Au(001) deposited on Pb-terminated PbTiO3(100) | r²SCAN+rVV10 with HSE06 band edges | n-SBH: 1.97 eV
ScNi2 on top of 3C-SiC(001) | r2SCAN | energy per unit interface area: 1.52 J m-2
Ba/a-Al2O3 interface | r2SCAN (remark: a learned potential made the glass; this method failed a lab check: effective work function on HfO₂) | eWF: 3.346 eV
Nb3Te on α-Ga2O3(11-20) | r²SCAN with HSE06 band edges (remark: this method failed its lab check) | n-SBH: 0.37 eV | p-SBH: 4.26 eV
Ni(001) deposited on ZrO2-terminated BaZrO3(001) | r²SCAN+rVV10 (remark: this method failed a lab check: a work of adhesion's change between two substrates) | work of separation: 1.54 J m-2 | work of adhesion W_ad (at most 2γ_metal): 1.54 J m-2 | contact angle: 118 °
ZrTe3 on top of Ge(110) | r2SCAN | energy per unit interface area: 0.77 J m-2
Ga in place of Ge or Si at the interface of PtSi(110) on Si0.5Ge0.5(111), 0.63×10¹⁴ per cm² | r2SCAN (remark: the Fermi level reaches a band edge; an idealized interface; this method failed its lab check) | Schottky barrier height change for electrons relative to the clean interface: 0.00 eV
cubic YIr2(100)/orthorhombic AlGaN2(100) [wurtzite (11-20)] stack | r²SCAN+rVV10 | closest atomic contact across the interface: 2.13 Å | potential step due to the interface dipole: 0.04 eV